Calculated properties

Compound & Space group & System & Method & Remark & Result & observed \\
\hline
(100)-oriented VMnSi$_{2}$ surface & P2$_{1}$, #4 & 4.6 Å film & PBEsol & - & surface energy 2.31 J/m2 & - \\
(010)-oriented ordered Mg$_{0.6}$Zn$_{0.4}$O surface & Immm, #71 & 8.6 Å film & PBEsol+U & doubtful: it includes the strain energy of another functional's geometry & surface energy 1.07 J/m2 & - \\
AlB2P3 & P3m1 & - & PBE & - & volume 14.5 Å³/atom & - \\
cupric oxide (CuO) & - & slab model of the (101) surface, about 8 Å thick & PBEsol & - & density of states within about 0.2 eV of the Fermi level 0.690 states/eV per atom & - \\
Ag3ClF2 & I4/mmm & - & PBEsol & - & density 6.661 g/cm³; mean distance to the nearest neighbour 2.315 Å; lattice constant a 3.715 Å; lattice constant c 14.35 Å; mean distance from F to its 6 nearest neighbours 2.526 Å; mean distance from Cl to its 6 nearest neighbours 2.596 Å & - \\
Ag$_{2}$CsI$_{3}$ & Cmcm, #63 & - & PBEsol & - & formation energy -0.83 eV/atom & - \\
hexagonal cadmium selenide & - & - & HSE06 & - & calculated smallest direct gap 1.644 eV & band gap = 1.7 eV (300 K) \\
Fe7Co & Im-3m & Pd substituting for Co, 1 in 4 & PBEsol & - & lattice constant a 5.627 Å; mean distance from the doped site to its 8 nearest neighbours 2.503 Å; change in volume per atom 1.857 % & - \\